## orthorhombic SnZnN2 (Pna2_1)
WC results
cell volume per atom: 14 Å^3/atom

## AlY2BN4 (P-6m2)
SevenNet-0 (machine-learned potential) results
cell volume per atom: 14 Å^3/atom

## Hg2Cd3SSe4 (R3m), -1% uniaxial strain parallel to [0001]
MS-PBEl results
cell volume per atom: 29 Å^3/atom

## ZnAgCr4Se8 (F-43m)
DFT-LDA results
cell volume per atom: 20 Å^3/atom

## TaRb2FrTe4 (P-42c), P222 site ordering, fraction of unlike pairs = 33%
PET-MAD-S 1.6 (machine-learned potential) results
cell volume per atom: 46 Å^3/atom

## NiCr3 (Pm-3n), biaxial ε∥ = +1%, (001) plane
DFT-LDA results
cell volume per atom: 11 Å^3/atom

## PtNiLa2O6 (C2/m), ↑↑ spin arrangement
DFT (PBEsol) results
cell volume per atom: 12 Å^3/atom

## GaIn3TeSe3 (Pm), Pm site ordering, fraction of unlike pairs = 39%
PET-OMAD-S+D3(BJ) (machine-learned potential) results
cell volume per atom: 28 Å^3/atom